Calculated properties

hybrid DFT (HSE06) run on Si7C [#6] finished: DOS near EF (about ±0.4 eV) = 0.040 states/eV per atom
DFT (r2SCAN) run on InBi [F-43m] finished: DOS near EF (about ±0.4 eV) = 0.087 states/eV per atom
hybrid DFT (HSE06) run on La6Pd13Zn4 [#229], In_Pd defect (6-fold site), 1 out of 26 finished: DOS near EF (about ±0.4 eV) = 0.295 states/eV per atom
hybrid DFT (HSE06) run on Ti2W2C3 [#160], Nb_Ti defect (3-fold site), 1 out of 8 finished: DOS near EF (about ±0.4 eV) = 0.278 states/eV per atom
r²SCAN+D3(BJ)-ATM run on κ-Zr9Mo4O3, Hf_Zr defect (14-fold site), 1 out of 18 finished: DOS near EF (about ±0.4 eV) = 0.628 states/eV per atom
r²SCAN+rVV10 run on Ti3MnFe2 [P4/mmm] finished: DOS near EF (about ±0.4 eV) = 0.455 states/eV per atom, degree of spin polarisation around EF = -50.13 %, largest on-site spin moment = 1.466 μB
DFT-PBEsol run on CuSbF6 [#225], Sn_Sb defect, 1 out of 4 finished: DOS near EF (about ±0.4 eV) = 0.291 states/eV per atom, degree of spin polarisation around EF = -51.05 %, total spin moment per cell = 1.043 μB, largest on-site spin moment = 0.312 μB
HLE17 run on MgIrZn [#74], Au_Ir defect, x_Au = 25% finished: DOS near EF (about ±0.4 eV) = 0.374 states/eV per atom
DFT (r2SCAN) run on BaIr2O6 [#162], V_Ir⁰ defect, 27-atom simulation cell finished: DOS near EF (about ±0.4 eV) = 0.555 states/eV per atom
hybrid DFT (HSE06) run on Sc3RuRh2Ga3 [#189], V_Ga⁰ defect, 27-atom simulation cell finished: DOS near EF (about ±0.4 eV) = 0.547 states/eV per atom
WC run on Pu2TaRh9 [#164] (remark: doubtful: a missing or small moment may come from starting with too little spin, or none) finished: DOS near EF (about ±0.4 eV) = 2.622 states/eV per atom
DFT-PBEsol run on Co6Ga5Ge [#65] finished: DOS near EF (about ±0.4 eV) = 0.584 states/eV per atom, degree of spin polarisation around EF = 19.41 %, largest on-site spin moment = 0.362 μB
DFT-PBEsol run on Ag4Cu5 [#8], Co_Cu defect (site 2 of 5), 1 out of 20 finished: DOS near EF (about ±0.4 eV) = 0.368 states/eV per atom, degree of spin polarisation around EF = -17.96 %, total spin moment per cell = 1.366 μB, largest on-site spin moment = 1.391 μB
TPSS run on YbBi2O4Cl [#123], V_O⁰ defect, 32-atom simulation cell (remark: doubtful: the average over energy may be far from the value at the Fermi level itself, and can even change the other way) finished: DOS near EF (about ±0.4 eV) = 0.413 states/eV per atom
DFT (r2SCAN) run on W2Mo5CrN8 [#156], P_N defect (site 2 of 8), x_P = 12.5% finished: DOS near EF (about ±0.4 eV) = 0.437 states/eV per atom
rVV10 run on In3Te4 [R-3m], Nb substituting for In (site 1 of 2), 1 in 12 finished: DOS near EF (about ±0.4 eV) = 0.490 states/eV per atom
DFT-PBEsol run on Sc4InSe6 [#11], Pb_In defect, 1 out of 4 finished: DOS near EF (about ±0.4 eV) = 0.339 states/eV per atom
PBEsol+D3(BJ) run on Ca6MgGa [#12] finished: DOS near EF (about ±0.4 eV) = 0.888 states/eV per atom
TM run on CaPd4Al6 [#187] finished: DOS near EF (about ±0.4 eV) = 0.353 states/eV per atom
DFT-PBEsol run on HfNb2C2 [#12], Y_Hf defect, 1 out of 7 finished: DOS near EF (about ±0.4 eV) = 0.358 states/eV per atom
r²SCAN+rVV10 run on TiMo3Se7Te [P1], neutral O interstitial, 24-atom cell (remark: doubtful: the average over energy may be far from the value at the Fermi level itself, and can even change the other way) finished: DOS near EF (about ±0.4 eV) = 0.157 states/eV per atom
BEEF-vdW run on La2Pd4Ga3Si [#21], Si_Ga⁰ defect (4-fold site), 30-atom simulation cell finished: DOS near EF (about ±0.4 eV) = 0.599 states/eV per atom
WC run on Mg4Au3Cu [#166] finished: DOS near EF (about ±0.4 eV) = 0.282 states/eV per atom
HISS run on SrCu [#194], Pt_Cu defect (site 2 of 2), 1 out of 16 finished: DOS near EF (about ±0.4 eV) = 0.458 states/eV per atom
hybrid DFT (HSE06) run on LaPd4P2 [P42/mnm], neutral Pd interstitial, 28-atom cell finished: DOS near EF (about ±0.4 eV) = 0.373 states/eV per atom
hybrid DFT (HSE06) run on Ti6PdSb [#200], Co_Pd defect, 1 out of 4 finished: DOS near EF (about ±0.4 eV) = 0.681 states/eV per atom
MS-PBEl run on ordered Ta0.75Nb0.25NiPt [#25] finished: DOS near EF (about ±0.4 eV) = 0.639 states/eV per atom
HSE06+D3(BJ) run on ordered ZrPtS0.5Se3.5 [#156], Bi_Se defect (site 3 of 7), 1 out of 21 finished: DOS near EF (about ±0.4 eV) = 0.172 states/eV per atom
hybrid DFT (HSE06) run on Al5N4As [#8], Se_N defect (site 1 of 2), 1 out of 12 finished: DOS near EF (about ±0.4 eV) = 0.073 states/eV per atom
MS1 run on tetragonal YC2, Mo_Y defect, 1 out of 16 finished: DOS near EF (about ±0.4 eV) = 0.242 states/eV per atom
DFT-PBEsol run on Ir2CoGa4 [#166], Ru_Ir defect, 1 out of 8 finished: DOS near EF (about ±0.4 eV) = 0.585 states/eV per atom
DFT (LDA) run on La4Ni3Pb4 [#146], Ni_La⁰ defect (7-fold site), 33-atom simulation cell finished: DOS near EF (about ±0.4 eV) = 0.746 states/eV per atom